First-principles data

At the r2SCAN-D4//ωB97X-D3(BJ) level, SiH3N(CH3)2 + SnCl4 → SiH2ClN(CH3)2 + SnHCl3 (gas-phase ligand exchange) (remark: not checked against measurements) shows a H(TS) − H(separated reactants) at 298 K on the singlet (S = 0) surface of 69.4 kJ mol⁻¹.
According to ωB97M-V//ωB97X-D3(BJ), AlH(CH3)2 + SiH4 → AlH2(CH3) + SiH3CH3 (gas-phase ligand exchange) (remark: not checked against measurements) has a H(TS) − H(separated reactants) at 298 K on the singlet (S = 0) surface of 90.8 kJ mol⁻¹.
According to PW6B95-D3(BJ)//ωB97X-D3(BJ), the gas-phase protolysis Si(CH3)3(N(CH3)2) + CH3C(O)OH → Si(CH3)2(N(CH3)2)(OC(CH3)(O)) + CH4 (remark: the same calculation in ωB97M-V missed its lab check on activation energies) has a H(TS) − H(separated reactants) at 298 K on the singlet (S = 0) surface of 145.2 kJ mol⁻¹.
At the ωB97M-V//ωB97X-D3(BJ) level, the gas-phase formation of MoO(OOH)F3 and HF from MoOF4 and H2O2 by protonolysis (remark: this method missed its lab check on activation energies) shows a H(TS) − H(separated reactants) at 298 K on the singlet (S = 0) surface of 30.2 kJ mol⁻¹.
At the ωB97M-V//ωB97X-D3(BJ) level, the gas-phase abstraction Cu(P(CH3)3)(acac) + H → Cu(CH3C(O)CHC(CH2)O)(P(CH3)3) + H2 (acac: acetylacetonate) (remark: this method missed its lab check on activation energies) shows a Δ‡H at 298 K (doublet PES, referenced to separated reactants) of 28.4 kJ mol⁻¹.
According to r2SCAN-D4//ωB97X-D3(BJ), the vapor-phase conversion of Rh(CH2CHCH2)(CO)2 and N2O to RhO(CH2CHCH2)(CO)2 and N2 via oxygen transfer (remark: the same calculation in ωB97M-V missed its lab check on activation energies; part of the path wasn't followed, so the barrier may be higher; a far lower saddle may exist) has a H(TS) − H(separated reactants) at 298 K on the singlet (S = 0) surface of 167.0 kJ mol⁻¹.
At the PBE0-D3(BJ)//ωB97X-D3(BJ) level, the gas-phase addition Nb((CH3)3CN)(N(CH3)2)3 + CH3OH → Nb((CH3)3CNH)(N(CH3)2)3(CH3O) (remark: not checked against measurements) shows a H(TS) − H(separated reactants) at 298 K on the singlet (S = 0) surface of 14.1 kJ mol⁻¹.
According to ωB97M-V//ωB97X-D3(BJ), the Sn(CH2)(CH3)3 + NH3 abstraction channel of the gas-phase Sn(CH3)4 + NH2 reaction (remark: this method missed its lab check on activation energies) has a Δ‡H at 298 K (doublet PES, referenced to separated reactants) of 34.7 kJ mol⁻¹.
According to CCSD(T)//ωB97X-D3(BJ), the gas-phase formation of SnF4 and HCl from SnClF3 and HF by protonolysis (remark: the same calculation in ωB97M-V missed its lab check on activation energies; its basis overbinds saddles with such heavy atoms, so the barrier is probably too low) has a H(TS) − H(separated reactants) at 298 K on the singlet (S = 0) surface of 54.6 kJ mol⁻¹.
At the PBE0-D3(BJ)//ωB97X-D3(BJ) level, the gas-phase protolysis Rh(EtCp)(chd) + HBr → Rh(chd)Br + EtCpH (EtCpH: 1-ethylcyclopentadiene, chd: 1,3-cyclohexadiene) (remark: the same calculation in ωB97M-V missed its lab check on activation energies; the saddle lies below the separated products) shows a H(TS) − H(separated reactants) at 298 K on the singlet (S = 0) surface of 44.7 kJ mol⁻¹.
According to r2SCAN-D4//ωB97X-D3(BJ), SiCl2(CH3)2 + Al(CH3)3 → SiCl(CH3)3 + Al(CH3)2Cl (gas-phase ligand exchange) (remark: not checked against measurements) has a H(TS) − H(separated reactants) at 298 K on the singlet (S = 0) surface of 79.4 kJ mol⁻¹.
According to ωB97M-V//ωB97X-D3(BJ), the gas-phase protolysis MoH2(EtCp)2 + N2H4 → MoH(NH2NH)(EtCp)2 + H2 (remark: this method missed its lab check on activation energies) has a H(TS) − H(separated reactants) at 298 K on the singlet (S = 0) surface of 243.8 kJ mol⁻¹.
At the r2SCAN-D4//ωB97X-D3(BJ) level, the gas-phase protolysis NiCp(NO) + HCl → NiCl(NO) + CpH (remark: the same calculation in ωB97M-V missed its lab check on activation energies; spin-contaminated; part of the path wasn't followed, so the barrier may be higher; a lower saddle may exist) shows a H(TS) − H(separated reactants) at 298 K on the singlet (S = 0) surface of 75.0 kJ mol⁻¹.
At the ωB97M-V//ωB97X-D3(BJ) level, the gas-phase formation of SiHCl(OCH3)2 and HCl from SiHCl2OCH3 and CH3OH by protonolysis (remark: this method missed its lab check on activation energies; part of the path wasn't followed, so the barrier may be higher) shows a H(TS) − H(separated reactants) at 298 K on the singlet (S = 0) surface of 43.4 kJ mol⁻¹.
According to PBE0-D3(BJ)//ωB97X-D3(BJ), the gas-phase abstraction Rh(EtCp)(chd) + F → Rh(cyclo[C(CHCH3)CHCHCHCH])(chd) + HF (chd: 1,3-cyclohexadiene) (remark: the same calculation in ωB97M-V missed its lab check on activation energies) has a Δ‡H at 298 K (doublet PES, referenced to separated reactants) of -157.8 kJ mol⁻¹.
At the ωB97M-V//ωB97X-D3(BJ) level, the gas-phase formation of Ru(OH)3Cl and HCl from Ru(OH)2Cl2 and H2O by protonolysis (remark: this method missed its lab check on activation energies; the saddle lies below the separated products) shows a H(TS) − H(separated reactants) at 298 K on the singlet (S = 0) surface of -12.6 kJ mol⁻¹.